Computed values

1. P vacancy near the HfO₂/InP(001) (In-terminated) interface, 8.0 Å into the InP from interface 1, the upper cation-terminated (001) face of InP against HfO2, at a site bonded to 4 In: r2SCAN (remark: one site in one model; not converged with the cell's size; the same calculation in HSE06 missed its lab check) defect effective U parameter centered on charge state +2 -0.40 eV, defect effective U parameter centered on charge state +1 1.12 eV, defect effective U parameter centered on charge state 0 -0.18 eV
2. interstitial H near the interface of Si2N2O on Si(001), 1.0 Å into the Si from interface 1, bonded to 1 Si at charge +1, bonded to 1 Si at charge -1: TASK (remark: one site in one model; includes a wider rearrangement of the stack; its depth differs with its charge; the same calculation in HSE06 missed its lab check) defect effective U parameter centered on charge state 0 -2.17 eV